First-principles data

Crystal; Symmetry; Case; Theory; H···A distance (A = nearest acceptor faced by O–H, here F) [Å]; O···F separation in the O–H···F contact with the nearest acceptor that the bond faces [Å]; ∠O–H···F (nearest acceptor faced by O–H) [deg]
CaF2; Fm-3m; O on F's site next to interstitial H, charge 0, C3v symmetry, atom: the defect's H, with 1 O and 3 Ca as neighbours; r²SCAN; 2.31; 2.69; 103